Simulation summary

monoclinic HfO2 (P21/c), Au on Hf's site, net spin 0 μB at charge +1 and 1 μB at charge 0, in a metastable form at charge 0 / DD-r2SCAN (remark: one charge is never the lowest (negative U)) / (+/0) charge transition level above the VBM 2.01 eV / donor ionization energy (+/0) 4.57 eV
S-site CN substitutional in a freestanding trigonal-prismatic (2H) MoS2 monolayer / HSE (remark: such values missed their lab check) / (+/0) charge transition level above the VBM 0.89 eV / donor ionization energy (+/0) 1.33 eV / ε(+1/0) vs. vacuum -5.49 eV / acceptor ionization energy (0/-) 1.82 eV / (0/-) charge transition level below the CBM 0.40 eV / ε(0/-1) vs. vacuum -4.55 eV
alpha-stannous oxide (P4/nmm), arsenic substituting for oxygen (As_O) / HSE06 + a hydrogenic model with r2SCAN's band mass (remark: an unsure finite-size correction; may be too deep; this method missed its lab check) / acceptor ionization energy (0/-) 0.11 eV / (0/-) charge transition level below the CBM 0.23 eV
orthorhombic tantalum(V) nitride, fluorine interstitial (F_i) / HSE (remark: a lower state may be missing; the guest may have taken a host atom's site; this method missed its lab check) / (3+/+) charge transition level above the VBM 0.90 eV / (3+/+) charge transition level below the CBM 1.37 eV / (+/-) charge transition level above the VBM 1.32 eV / (+/-) charge transition level below the CBM 0.95 eV
one excess Sn atom in hydrogenated a-SiCN at 39 at.% H, energetically preferred site of each cell, arithmetic mean over cells / r2SCAN+rVV10 on r2SCAN geometries (remark: not checked against measurements; the glass is a bond-switching model) / (2+/0) charge transition level above the VBM 0.90 eV
substitutional OH on the S site in freestanding single-layer 1T-SnS2 / dielectric-dependent range-separated hybrid r2SCAN (remark: depends on the cell's size; such values missed their lab check) / acceptor ionization energy (0/-) 3.06 eV / (0/-) charge transition level below the CBM 0.52 eV / ε(0/-1) vs. vacuum -4.96 eV
wurtzite BeO (P63mc), interstitial Mo / DD-RSH-CAM (remark: a lower state may be missing; less sure for a partly filled d or f shell; an unsure finite-size correction; the carriers may be the host's own; a charge may not be stable; the host's gap may be too wide; the guest may have taken a host atom's site; this method missed its lab check) / (6+/5+) charge transition level above the VBM 0.40 eV / (6+/5+) charge transition level below the CBM 11.27 eV
bixbyite indium sesquioxide, titanium substituting for indium neighboring a native oxygen interstitial (Ti_In–O_i), global-minimum configuration found for each charge state / DD-r2SCAN (remark: not checked against measurements) / (2+/+) charge transition level above the VBM 0.85 eV / pressure coefficient of the (+2/+1) charge transition level with respect to the valence band edge -22 meV/GPa / pressure coefficient of the (+2/+1) transition level relative to the conduction band, as depth below the CBM 58 meV/GPa
polar orthorhombic zirconium oxide, cadmium substituting for zirconium (Cd_Zr) / DD-RSH-CAM / (0/2-) charge transition level above the VBM 1.88 eV / (0/2-) charge transition level below the CBM 4.59 eV
alpha-aluminium oxide (R-3c), carbon substituting for aluminum (C_Al), global-minimum configuration found for each charge state / HSE (remark: not checked against measurements) / (+/0) charge transition level above the VBM 4.74 eV / pressure coefficient of the (+1/0) charge transition level with respect to the valence band edge -15 meV/GPa / pressure coefficient of the (+1/0) transition level relative to the conduction band, as depth below the CBM 67 meV/GPa
wurtzite GaN (P63mc), interstitial Pt, net spin 0 μB at charge +4 and 1 μB at charge +3 / HISS (remark: one charge is never the lowest (negative U); this method missed its lab check) / (4+/3+) charge transition level above the VBM 0.49 eV / (4+/3+) charge transition level below the CBM 3.57 eV
2H-WS2 (P63/mmc), interstitial Ru / DD-RSH-CAM (remark: a lower state may be missing; less sure for a partly filled d or f shell; a charge may not be stable; this method missed its lab check) / (2+/+) charge transition level above the VBM 0.20 eV / (2+/+) charge transition level below the CBM 1.42 eV / (-/2-) charge transition level above the VBM 1.39 eV / (-/2-) charge transition level below the CBM 0.23 eV
cubic dysprosium(III) oxide, titanium substituting for dysprosium (Ti_Dy), 8a site, CN = 6 (O), d_avg = 2.28 Å / G0W0 from r2SCAN + r2SCAN relaxation energies (remark: less sure for a partly filled d or f shell; the host's gap may be too narrow; not converged with the cell's size; not checked against measurements) / (+/0) charge transition level above the VBM 3.89 eV
zincblende boron phosphide, iron interstitial (Fe_i) / r2SCAN with HSE06 band edges (remark: a lower state may be missing; less sure for a partly filled d or f shell) / (+/0) charge transition level above the VBM 0.48 eV / donor ionization energy (+/0) 1.49 eV
interstitial vanadium inside the layer in free-standing monolayer 2H-MoTe2 / r2SCAN+rVV10 (remark: such values missed their lab check) / (-/2-) charge transition level above the VBM 1.75 eV / (-/2-) charge transition level below the CBM -0.58 eV / ε(-1/-2) vs. vacuum -3.32 eV
periclase (magnesia), lithium substituting for magnesium neighboring a magnesium vacancy (Li_Mg–V_Mg), global-minimum configuration found for each charge state / HSE (remark: not checked against measurements) / acceptor ionization energy (0/-) 1.25 eV / pressure coefficient of the (0/-1) charge transition level with respect to the valence band edge -13 meV/GPa / pressure coefficient of the (0/-1) transition level relative to the conduction band, as depth below the CBM 78 meV/GPa
diamond cubic silicon, substitutional germanium neighboring a single vacancy (Ge_Si–V_Si), total magnetization (μB): 1 for q = +1, 0 for q = 0 / HSE (remark: the spin is unsure) / (+/0) charge transition level above the VBM 0.18 eV / donor ionization energy (+/0) 0.96 eV
alpha-arsenic(III) telluride, ruthenium interstitial (Ru_i) / r2SCAN+rVV10 with HSE06 band edges (remark: a lower state may be missing; spin-orbit coupling matters here, and is left out; less sure for a partly filled d or f shell; this method missed its lab check) / (2+/0) charge transition level above the VBM 0.39 eV / (2+/0) charge transition level below the CBM 0.37 eV
diamond (carbon), substitutional chlorine (Cl_C) / DD-RSH-CAM / (2+/+) charge transition level above the VBM 1.62 eV / (2+/+) charge transition level below the CBM 3.94 eV / (+/0) charge transition level above the VBM 2.74 eV / donor ionization energy (+/0) 2.82 eV / acceptor ionization energy (0/-) 4.01 eV / (0/-) charge transition level below the CBM 1.55 eV
wurtzite zinc(II) oxide (P63mc), ruthenium interstitial (Ru_i) / r2SCAN with HSE06 band edges (remark: a lower state may be missing; less sure for a partly filled d or f shell; the host's gap may be too narrow) / (2+/+) charge transition level above the VBM 2.12 eV / (2+/+) charge transition level below the CBM 0.42 eV / (+/0) charge transition level above the VBM 2.42 eV / donor ionization energy (+/0) 0.12 eV
cubic yttrium(III) oxide (Ia-3), boron interstitial (B_i) / G0W0 from r2SCAN + r2SCAN relaxation energies (remark: a lower state may be missing; the host's gap may be too narrow; not converged with the cell's size; not checked against measurements) / (+/0) charge transition level above the VBM 4.95 eV / acceptor ionization energy (0/-) 5.22 eV
α-germanium monoselenide, ruthenium interstitial (Ru_i) / r2SCAN+rVV10 with HSE06 band edges (remark: a lower state may be missing; less sure for a partly filled d or f shell; a charge may not be stable) / acceptor ionization energy (0/-) 0.76 eV / (0/-) charge transition level below the CBM 0.59 eV / (-/2-) charge transition level above the VBM 0.85 eV / (-/2-) charge transition level below the CBM 0.50 eV
Nb-for-Zr substitution in a freestanding 1T-phase ZrS2 monolayer / HSE (remark: such values missed their lab check) / (+/0) charge transition level above the VBM 1.19 eV / donor ionization energy (+/0) 0.87 eV / ε(+1/0) vs. vacuum -5.92 eV / acceptor ionization energy (0/-) 1.77 eV / (0/-) charge transition level below the CBM 0.28 eV / ε(0/-1) vs. vacuum -5.34 eV
HZO (Pc), oxygen vacancy (V_O), at an O site coordinated by 2 Hf and 1 Zr (mean distance 2.11 Å), magnetic moment 0 μB in charge state +2 and 1 μB in charge state +1 / DD-r2SCAN / (2+/+) charge transition level above the VBM 4.10 eV / (2+/+) charge transition level below the CBM 2.23 eV